DFT results

At the DFT (r2SCAN) level, a-Zr$_{0.6}$Hf$_{0.4}$O$_{2}$ on top of Ge (remark: a learned potential made the glass; this method failed its lab check) shows a volumetric mass density of the gate dielectric of 6.857 g/cc and an insulator's high-frequency relative permittivity ε$_{∞}$ of 4.459.

At the DFT (r2SCAN) level, amorphous La0.7Ba0.3O1.35 on Si (remark: a learned potential made the glass; this method failed its lab check) shows a volumetric mass density of the gate dielectric of 5.517 g/cc and an insulator's high-frequency relative permittivity ε$_{∞}$ of 3.842.